Computed values

At the the filling of voids (a learned potential's choice of filling) level, pyrochlore Gd₂Mo₂O₇ (element: O) shows a O atoms taken up per formula unit of 0.5.